Computed values

compound; symmetry; system; theory; remark; result
Pt5Cu(010) surface; Cmmm; d_slab = 17.4 Å; PBEsol; -; density of states within about 0.2 eV of the Fermi level 1.114 states/eV per atom
cubic hafnium(IV) nitride; I-43d; Pd atom occupying a Hf lattice site, 1 out of 12; SevenNet-l3i5 (machine-learned potential); -; substitution energy 6.58 eV
La2Ni4Sb2CN; C2/m; -; r2SCAN; -; bulk modulus 115 GPa
silicon monotelluride; C2; sheet, 2-layer slab; LDA; -; electron affinity 3.78 eV
Ba2BiTaO6; R-3; Lu substituting for Ta, 1 in 4; PBEsol; doubtful; substitution energy 2.36 eV
VRh2Ga; I4/mmm; -; PBEsol; -; "longitudinal speed of sound in a polycrystal 5.856 km/s; transverse speed of sound in a polycrystal 2.851 km/s; elastic Debye temperature 402.1 K"
Ir5Co9; P3m1; Au atom occupying an Ir lattice site (site 3 of 5), x_Au = 20%; PBEsol; -; "lattice constant a 2.626 Å; lattice constant c 28.67 Å; mean distance from the doped site to its 12 nearest neighbours 2.681 Å; change in volume per atom 1.917 %"
AgZnGa(11-20) surface; P3m1; d_slab = 8.8 Å; PBEsol; -; surface energy 0.86 J/m²